{"formula": "GeHf2SiTe8", "sg": "Cm", "xc": "vdW-DF-cx", "remark": "doubtful: it includes the strain energy of another functional's geometry", "mixing enthalpy with respect to Cmc21 HfGeTe4 and Cmc21 HfSiTe4 [meV/atom]": 0.689}